gas-phase reaction InH2(SiH3) → InH + SiH4 | transition-state theory on ωB97M(2)//PBE0-D3(BJ) (remark: not checked against measurements) | common logarithm of the unimolecular rate coefficient in the high-pressure limit (s⁻¹), 200 °C -4.1 | common logarithm of the unimolecular rate coefficient in the high-pressure limit (s⁻¹), 300 °C -1.2 | common logarithm of the unimolecular rate coefficient in the high-pressure limit (s⁻¹), 400 °C 0.8